DFT results

We ran DFT-HSE06 on Ta3B4 (space group Immm) and found that its theoretical band gap is 0.00 eV.

When L21 AlCu2Sc (110) (slab thickness = 6.5 Å) is calculated with DFT-PBEsol, the theoretical band gap is 0.00 eV.

We ran HSE03 on AlAsGaSb (space group Cm) and found that its theoretical band gap is 0.00 eV.

When the (001) surface of magnesium ruthenium oxide (MgRuO4) (space group P21/c) (slab thickness = 7.5 Å) is calculated with PBEsol+DMFT, the theoretical band gap is 0.00 eV.

When the (010) surface of BaPb4Se5 (space group Immm) (12.4 Å film) is calculated with DFT-HSE06, the theoretical band gap is 1.70 eV.

When a (110) film of CsSnS3 (about 7 Å thick) is calculated with HISS, the theoretical band gap is 3.55 eV.

When lithium monophosphide (010) (space group P21/c) (slab thickness = 4.9 Å) is calculated with HSEsol, the theoretical band gap is 0.40 eV.

When Mg2Cd3S4Se (space group R3m) is calculated with HSE12s, the theoretical band gap is 2.21 eV.

When Pt4Sn (space group Imma) is calculated with DFT-HSE06, the theoretical band gap is 0.00 eV.

When Ga4S3Te (space group Cm) is calculated with HSE06+D3, the theoretical band gap is 2.12 eV.

When the (11-20) surface of TiPd4Al3 (space group R-3m) (4.3 Å film) is calculated with r2SCAN+SOC, the theoretical band gap is 0.00 eV.

We ran r2SCAN+rVV10+SOC on thallium rhenium bromide (Tl2ReBr6) (space group C2/m) (remark: not the ground state) and found that its theoretical band gap is 0.99 eV.

We ran DFT-HSE06 on CaMg5Zn2 (space group Immm) and found that its theoretical band gap is 0.00 eV.

We ran HISS on intermetallic IrCoGa2 (space group P4/mmm) and found that its theoretical band gap is 0.00 eV.

We ran DFT-HSE06 on the (110) surface of CaY2Cu (space group P4/mmm) (12.4 Å film) and found that its theoretical band gap is 0.00 eV.

We ran DFT-PBEsol on a (110) film of TiRuIrAl (about 11 Å thick, with In for the outermost Al) and found that its theoretical band gap is 0.00 eV.

When the (100) surface of barium yttrium bismuth sulfide (Ba2Y2Bi2S) (space group I4/mmm) (slab thickness = 7.7 Å) is calculated with HSE12s, the theoretical band gap is 0.00 eV.

We ran DFT-HSE06 on intermetallic MgZrCo2 (110) (space group Fm-3m) (slab thickness = 8.6 Å) and found that its theoretical band gap is 0.00 eV.

When magnesium vanadium germanide (MgVGe) (space group P4/nmm) is calculated with DFT-HSE06, the theoretical band gap is 0.00 eV.

We ran PBEsol+DMFT on intermetallic MnCu3Al4 (110) (space group P4/mmm) (slab thickness = 4.1 Å) and found that its theoretical band gap is 0.00 eV.

When the (11-20) surface of KScSeTe (space group R3m) (8.2 Å film) is calculated with DFT-HSE06, the theoretical band gap is 2.41 eV.

When the (11-20) surface of CuBiS2 (space group R-3m) (10.4 Å film) is calculated with DFT-HSE06, the theoretical band gap is 1.35 eV. As measured, bulk CuBiS2 (Pnma) has a band gap of 1.65 eV (approximate value).

We ran BLYP on a (110)-cut slab of zirconium titanate (t_film ≈ 7 Å, surface ∥ parent {100}_tet) and found that its theoretical band gap is 2.60 eV.

We ran DFT-HSE06 on the (11-20) surface of sodium lithium beryllium arsenide (NaLiBe2As2) (space group P-3m1) (slab thickness = 3.8 Å) and found that its theoretical band gap is 2.23 eV.